Calculated properties

According to r²SCAN-D4//ωB97X-D3(BJ), gaseous VO2Cl (name: chlorodioxovanadium) (remark: not checked against measurements) has a vertical first electron affinity of 2.52 eV and an adiabatic electron affinity of 2.88 eV.

At the DD-PBE0 on r²SCAN geometries level, a single interstitial Al atom in a-Zr<sub>2</sub>Al<sub>2</sub>O<sub>7</sub> (+3 charge state, average over supercells) (remark: not checked against measurements; a learned potential made the glass) shows an energy barrier to migrate 10 Å from the most stable site of 3.49 eV.

At the RPBE//r²SCAN+rVV10 level, the reaction Cu* + HCl(g) + CNCH3(g) → CuCl(CNCH3)(g) + 0.5 H2(g) at the added Cu atom (originally bonded to 3 Cu) on adatom-bearing Cu(111) (lateral cell area of 1.37 nm²) (remark: not checked against measurements) shows an overall reaction energy per removed atom of -1.44 eV.

According to DFT-HSE06, the H interstitial at the interface of coherently strained Si<sub>0.5</sub>Ge<sub>0.5</sub> on Si(001) (Δz = 4.1 Å into Si from interface 1, 2 Si bonded in the +1 state, 1 Si in the -1 state) (remark: one site in one model) has an integrated spin density in charge state 0 of 1 Bohr magnetons, a shortest bond length of the H atom, to Si, charge state 0 of 1.626 angstrom, an IAO partial charge on H (charge state 0) of -0.11 e and a maximum Hirshfeld spin moment on a single atom (Si), charge state 0 of 0.17 Bohr magnetons.

According to optB88-vdW//rev-vdW-DF2, HCOOH* dissociation to CHOH* + O* on CO/Rh(111) with 9.9 CO species/nm² (simulation cell of 1.01 nm² in the surface plane) (remark: the same calculation in rev-vdW-DF2 missed its lab check on clean surfaces' barriers; the barrier may be too high, as the path starts above the reactants' lowest state) has an activation energy from the adsorbed reactant of 2.02 eV, a reverse barrier referenced to the products adsorbed separately of 0.94 eV and a transition-state energy relative to the gas-phase reactant of 1.05 eV.

At the transition-state theory on ωB97M-V//PBE0-D3(BJ) with Lindemann falloff level, the gas-phase reaction Nb(CH3)3Cl2 → Nb(CH2)(CH3)Cl2 + CH4 (remark: this method missed its lab check on main-group rates) shows a log10 k (s⁻¹) at 300 °C in 100 Pa N<sub>2</sub> of -0.6.

According to optB88-vdW//r²SCAN+rVV10, the reaction O-H* + SiMe2(nOct)(NMe2) → O-SiMe2(nOct)* + HNMe2 (SiMe2(nOct)(NMe2) = (dimethylamino)dimethyl(octyl)silane) on amorphous Al<sub>2</sub>O<sub>3</sub> surface with an OH density of 7.2 nm⁻² (lateral cell area: 2.22 nm²) (remark: not checked against measurements; one patch of a glass that a learned potential made; the slab has a lower form) has a reaction energy before product desorption, relative to the separated reactants of -1.85 eV, an energy of the separated products relative to the separated reactants of -1.25 eV, a reaction energy from the separated reactants to the separated products, with the surface annealed of -1.47 eV and a byproduct desorption energy, E<sub>des</sub> of 0.60 eV.

According to PBE0-D3(BJ)/SMD//B3LYP-D4, the aqueous cleavage of the Si-H bond of Si(OSiH3)3-H (a cluster model of silicon's native oxide) by F⁻ (3 extra explicit H2O, [etchant] = 1 M, associative pathway) (remark: this method missed its lab check) has a ΔG(separated reactants → reactant complex) at 25 °C of 47.7 kJ/mol, a free energy of the adduct intermediate relative to the isolated reactants at 25 °C of 36.0 kJ/mol, a Gibbs energy of the second transition state relative to the separated reactants (Si-O forms, Si-H breaks and 2 H transfers, 25 °C) of 75.5 kJ/mol and a relative Gibbs energy of the post-reaction complex (25 °C, separated reactants as zero) of -41.4 kJ/mol.